Computed values

Nd$_{3}$Ni$_{13}$B$_{2}$ (P6/mmm)
functional: B3LYP
remark: 4f moments left out
m$_{spin}$(Ni): 0.71 μ_B

polydymite (trinickel tetrasulfide)
functional: RPBE
m$_{spin}$(Ni): 0.00 μ_B